Computed values

r²SCAN+rVV10 gives the reaction InMe3 → InMe2* + Me* (InMe3 = trimethylindium) at a full inhibitor layer of aniline (bound by aniline → C6H6N* + ½ H2; 2.6 per nm²) on clean Mo(110) (1.54 nm² cell) (remark: an unconfirmed saddle) an In–C distance between the reacting atoms in the transition state of 2.63 Å, an In–Mo distance between the reacting atoms in the transition state of 4.28 Å and a C–Mo distance between the reacting atoms in the transition state of 2.38 Å.